Calculated properties

r²SCANh run on RuGe20Te2 [P-3m1] finished: formation energy = -0.03 eV per atom
PBEsol run on Na4YNbO6 [C2] finished: formation energy = -2.46 eV per atom
r2SCAN run on Gd3Be4ScAl4O16 [Pm] finished: formation energy = -3.34 eV per atom
r2SCAN run on Cs6W2O9 [I4/m] finished: formation energy = -2.17 eV per atom